Simulation summary

Ti3Sn (Pm-3m); MS2; D(E) averaged from about 0.2 eV below to about 0.2 eV above EF 1.262 states/eV per atom; Fermi velocity averaged over the Fermi surface 1.913 10⁵ m/s
TaVRu2 (P4/mmm), under biaxial strain of -2.25% in the (001) plane, other dimensions fixed; WC; D(E) averaged from about 0.2 eV below to about 0.2 eV above EF 0.870 states/eV per atom; Fermi velocity averaged over the Fermi surface 3.896 10⁵ m/s
ZrTaC2 (R-3m); PBEsol; D(E) averaged from about 0.2 eV below to about 0.2 eV above EF 0.262 states/eV per atom
VTiCN (P4/mmm), +1% [001] uniaxial strain; PBEsol; D(E) averaged from about 0.2 eV below to about 0.2 eV above EF 0.538 states/eV per atom; Fermi velocity averaged over the Fermi surface 4.884 10⁵ m/s; uniaxial tensile stress (negative in compression) 5.835 GPa
ZrWS4 (P-6m2), +2% biaxial strain in the (0001) plane, other dimensions held; PBEsol (remark: doubtful: the average over energy may be far from the value at the Fermi level itself, and can even change the other way); D(E) averaged from about 0.2 eV below to about 0.2 eV above EF 0.198 states/eV per atom
Li2CuBi (Fm-3m); LDA; D(E) averaged from about 0.2 eV below to about 0.2 eV above EF 0.325 states/eV per atom; Fermi velocity averaged over the Fermi surface 7.483 10⁵ m/s; single-crystal elastic constant C11 46.53 GPa; single-crystal elastic constant C12 54.20 GPa; single-crystal elastic constant C44 44.09 GPa
TaSiC2 (P3m1), shear strain of +0.75% between the [11-20] and [1-100] directions; PBE; D(E) averaged from about 0.2 eV below to about 0.2 eV above EF 0.486 states/eV per atom; Fermi velocity averaged over the Fermi surface 3.314 10⁵ m/s
LiAg2Sb (Fm-3m); LDA; D(E) averaged from about 0.2 eV below to about 0.2 eV above EF 0.121 states/eV per atom
Ba2BiSbO6 (P4/mmm); PBE; D(E) averaged from about 0.2 eV below to about 0.2 eV above EF 0.160 states/eV per atom
Ti3Ru2Al3 (Pmm2), +1.6% uniaxial strain along [100]; PBEsol; D(E) averaged from about 0.2 eV below to about 0.2 eV above EF 0.880 states/eV per atom; spin polarization around the Fermi energy -3.84 %
LiRhSc2 (Fm-3m); WC; D(E) averaged from about 0.2 eV below to about 0.2 eV above EF 0.630 states/eV per atom; Fermi velocity averaged over the Fermi surface 3.993 10⁵ m/s
bcc wolfram; rSCAN (remark: doubtful); D(E) averaged from about 0.2 eV below to about 0.2 eV above EF 0.406 states/eV per atom
MnPd2Al (Fm-3m), in the MnCu2Al lattice; PBEsol; D(E) averaged from about 0.2 eV below to about 0.2 eV above EF 0.477 states/eV per atom; Fermi velocity averaged over the Fermi surface 5.829 10⁵ m/s; spin polarization around the Fermi energy -24.22 %; largest single-site spin moment (m_max) 3.506 μB; vs experimental value: unstrained MnPd2Al (phase not stated): ordered moment 4.4 μB (for Mn, disordered, neutron diffraction)
BaSrSi4 (P2/m), +1.5% biaxial strain in the (010) plane; PBE; D(E) averaged from about 0.2 eV below to about 0.2 eV above EF 0.258 states/eV per atom
NiAuMg2 (P4/mmm), -1% biaxial strain in the (110) plane; PBE; D(E) averaged from about 0.2 eV below to about 0.2 eV above EF 0.448 states/eV per atom; Fermi velocity averaged over the Fermi surface 6.783 10⁵ m/s; E(ε) − E(0) 0.267 meV atom⁻¹; mean in-plane stress (negative in compression) -0.430 GPa
niobium hemicarbide (P-3m1); WC; D(E) averaged from about 0.2 eV below to about 0.2 eV above EF 0.478 states/eV per atom
SnSi7 (P3m1), +3.6% [0001] uniaxial strain, lateral dimensions fixed; PBEsol; D(E) averaged from about 0.2 eV below to about 0.2 eV above EF 0.138 states/eV per atom; E(ε) − E(0) 15.15 meV atom⁻¹; uniaxial tensile stress (negative in compression) 6.010 GPa
L11 PtPd; AM05; D(E) averaged from about 0.2 eV below to about 0.2 eV above EF 1.961 states/eV per atom; Fermi velocity averaged over the Fermi surface 3.303 10⁵ m/s
Sb4As3I3 (Cm), +1.5% [001] uniaxial strain; PBE+D3(BJ); D(E) averaged from about 0.2 eV below to about 0.2 eV above EF 0.165 states/eV per atom; E(ε) − E(0) 0.731 meV atom⁻¹; uniaxial tensile stress (negative in compression) 0.488 GPa
RhCuAl2 (P4mm), -2% biaxial strain in the (001) plane; PBE; D(E) averaged from about 0.2 eV below to about 0.2 eV above EF 0.406 states/eV per atom; Fermi velocity averaged over the Fermi surface 4.923 10⁵ m/s; E(ε) − E(0) 7.724 meV atom⁻¹
Pb2CGe (Pmn2_1); PBEsol; D(E) averaged from about 0.2 eV below to about 0.2 eV above EF 0.153 states/eV per atom
WReS4 (P-6m2), in the TiReS4 lattice; r²SCAN; D(E) averaged from about 0.2 eV below to about 0.2 eV above EF 0.454 states/eV per atom
AuAgSb (P4/nmm); LDA; D(E) averaged from about 0.2 eV below to about 0.2 eV above EF 0.326 states/eV per atom
Ti2Sn (P6_3/mmc); PW91 (remark: doubtful); D(E) averaged from about 0.2 eV below to about 0.2 eV above EF 0.605 states/eV per atom
Ti3InN4 (Pm-3m); PBE; D(E) averaged from about 0.2 eV below to about 0.2 eV above EF 0.504 states/eV per atom
AgV2Sb3 (P-4m2); PBEsol; D(E) averaged from about 0.2 eV below to about 0.2 eV above EF 0.568 states/eV per atom; spin polarization around the Fermi energy -5.26 %; arithmetic mean of the Voigt and Reuss shear moduli 59.20 GPa; E_VRH 150.5 GPa; single-crystal elastic constant C11 170.9 GPa; single-crystal elastic constant C12 100.8 GPa
MoW2N3 (I4/mmm), at a pressure of 6 GPa; LDA; D(E) averaged from about 0.2 eV below to about 0.2 eV above EF 0.301 states/eV per atom
Hf2Ti3N5 (C2/m), +1% biaxial strain in the (001) plane; PBEsol; D(E) averaged from about 0.2 eV below to about 0.2 eV above EF 0.401 states/eV per atom; E(ε) − E(0) 3.554 meV atom⁻¹; mean in-plane stress (negative in compression) 5.721 GPa
Cs2AgGaCl6 (P4/mmm), at a pressure of 2 GPa; PBEsol; D(E) averaged from about 0.2 eV below to about 0.2 eV above EF 0.106 states/eV per atom
NbCo2 (Fd-3m); r2SCAN+rVV10; D(E) averaged from about 0.2 eV below to about 0.2 eV above EF 1.457 states/eV per atom; Poisson's ratio (Hill) 0.282; aggregate compressional wave velocity VP 6.804 km/s; transverse elastic wave velocity in the polycrystal 3.747 km/s; Debye temperature from elastic constants 538.8 K; vs experimental value: Debye temperature 495 K (MgCu2 type, calorimetric, extrapolated to 0 K)
BC2As (Pmm2), under biaxial strain of +2% in the (100) plane, other dimensions fixed; PBE; D(E) averaged from about 0.2 eV below to about 0.2 eV above EF 0.021 states/eV per atom
InNaO (P4/mmm), -0.5% (001) biaxial strain; r²SCAN; D(E) averaged from about 0.2 eV below to about 0.2 eV above EF 0.194 states/eV per atom